Calculated properties

## Ag5SbS4 [C2/m], [100] axis strained uniaxially by -2%
GGA-PBEsol results
calculated bandgap: 0.00 eV
experiment: unstrained Ag5SbS4 (stephanite, Cmc21): band gap = 1.6 eV

## HfTi2S4Se2 [P-3m1], at the lattice parameters of HfZr2S4Se2
HSE06+BSE results
E_b (lowest direct exciton): 0.151 eV
optical gap (lowest bright exciton): 0.934 eV
energy at which optical absorption first reaches 10 per micrometre: 0.827 eV